Calculated properties

| crystal | space group | method | DOS(EF) [per eV per atom] |
|---|---|---|---|
| orthorhombic Cr5RuRh6 | Immm | r2SCAN | 0.91 |
| monoclinic Tl2MnU2Se6 | C2/m | r2SCAN+rVV10 | 0.21 |